SiGe3 in #186; DFT (PBEsol) (remark: doubtful: the gap is so narrow that the bands may be crossed or inverted); calculated minimum direct band gap 0.095 eV
Cd3MgZn2O6 in P31m, +0.5% uniaxial strain along [11-20]; DFT (PBEsol) (remark: without LO-TO splitting); top zone-centre optical mode 540 cm-1
InPS4 in #82, (100) in-plane biaxial strain of +1.5%; r2SCAN meta-GGA (remark: without LO-TO splitting); top zone-centre optical mode 545 cm-1
BiRuO3 in #161, +0.75% [0001] uniaxial strain; DFT (PBEsol); density of states within about 0.2 eV of the Fermi energy 0.701 states/eV per atom